monoclinic In8SbPAs6 [Cm]
functional: HSE06+D3(BJ)
remark: doubtful: it includes the strain energy of another functional's geometry
energy of mixing from In4PAs3 and In4SbAs3 in the Cm structure: 4.841 meV/atom